Calculated properties

We ran r²SCAN+rVV10 on Be3MgO4 (space group I-42m, #121) (remark: without LO-TO splitting) and found that its highest optical phonon frequency at Γ is 818 cm-1.
When Mn2CuAuIn8 (space group P422, #89) (uniaxially strained by +2% along [110]) is calculated with PBE, the mean density of states in a window of roughly ±0.4 eV centred on EF is 0.553 states/eV per atom, the spin polarization P close to the Fermi level is 1.56 %, the highest spin moment of any atom is 3.409 μB, the strain energy per atom is 1.633 meV per atom and the σ (uniaxial, tension positive) is 1.278 GPa.
We ran PET-OMat-S (machine-learned potential) on Pt4B3 (space group C2/c) and found that its lowest q = 0 optical phonon frequency ν_opt (minus sign if imaginary) is 39.60 cm-1.
We ran PET-OMAD-S (machine-learned potential) on Mg3Pb3S5Se (space group P3m1, #156) and found that its formation enthalpy is -0.95 eV/atom.
We ran PBEsol on BaNiSTe (space group Pmm2, #25) and found that its a-axis lattice constant is 4.518 Å, its unit-cell parameter b is 4.677 Å, its lattice parameter c is 9.341 Å, its density ρ is 5.984 g/cm3 and its mean distance to the closest neighbouring atom is 2.609 Å.
We ran r2SCAN on Ge2BiSb3Te8 (space group Cm) (-1.5% uniaxial strain along [010]) and found that its atomic volume is 31.6 Å^3/atom.
We ran LDA on Li2SeO3 (space group Cc, #9) and found that its density ρ is 3.615 g/cm3, its mean distance to the closest neighbouring atom is 1.789 Å, its a-axis lattice constant is 5.240 Å, its unit-cell parameter b is 8.943 Å, its lattice parameter c is 5.973 Å and its mean bond length between the Se site and its 3 nearest neighbours is 1.727 Å.
We ran PBEsol on Ba2CaTi3O9 (space group Amm2, #38) (under biaxial strain of -1.5% in the (001) plane) and found that its electron effective mass m* is 0.74 m₀.
We ran r2SCAN on Lu2TaNbO8 (space group P2, #3) (under biaxial strain of +2.4% in the (010) plane) and found that its electron effective mass m* is 4.43 m₀.
We ran LDA on NbWO4 (space group Cmmm) (-0.8% biaxial strain in the (100) plane) and found that its a-axis lattice constant is 6.960 Å, its unit-cell parameter b is 6.943 Å, its lattice parameter c is 2.731 Å, its density ρ is 8.576 g/cm3, its mean distance to the closest neighbouring atom is 1.970 Å and its d_min(W–first shell) is 1.948 Å.
We ran PET-OMat-S (machine-learned potential) on tantalum phosphide (space group I41md, #109) and found that its c44 is 117.0 GPa, its VRH Poisson's ratio is 0.263, its polycrystalline longitudinal elastic wave velocity vl is 5.732 km/s, its shear sound speed (polycrystalline) is 3.249 km/s and its Debye characteristic temperature from elastic data is 427.4 K.
We ran r2SCAN on lead(II) selenide (space group Cmcm, #63) (remark: doubtful) and found that its hole effective mass (harmonic mean over directions) is 0.186 m₀. In the lab, PbSe (halite, Fm-3m) shows a hole mass of 0.34 m_e.